ZnGa2SiAs4 in I-42m; r²SCAN + spin-orbit coupling; σaa/τ at zero doping and T = 600 K: 4.3e-05 ×10¹⁸ per Ω m s; σaa/τ at zero doping and T = 900 K: 0.0045 ×10¹⁸ per Ω m s; intrinsic σ/τ along c at 600 K: 4e-05 ×10¹⁸ per Ω m s; intrinsic σ/τ along c at 900 K: 0.0040 ×10¹⁸ per Ω m s
K2NaInAs2 in Ibam; HSE06 + spin-orbit coupling; undoped Seebeck coefficient at 900 K: -655 uV/K